Mg3PAs in Pmm2, +1.5% biaxial strain in the (010) plane; DFT-PBEsol (remark: doubtful); static relative permittivity 14
O6Si2Ti in C2, (100) plane strained biaxially by +0.5%; DFT-PBEsol; static relative permittivity 6
Li2TiMoO6 in R3, on the lattice of Li2SnMoO6; DFT-PBE; static relative permittivity 33
elpasolite CLLC, at 2 gigapascals; DFT-PBE; static relative permittivity 9
GeO8SiSn2 in I-4; DFT-PBEsol; static relative permittivity 19
C4Si3Sn in P-43m, at 8 gigapascals; DFT-PBEsol; static relative permittivity 11
2H-copper scandium oxide; DFT-PBEsol; static relative permittivity 13
cubic strontium fluoride; DFT-PBEsol; static relative permittivity 7; vs experiment: static permittivity 6.3 (fluorite, 200 K)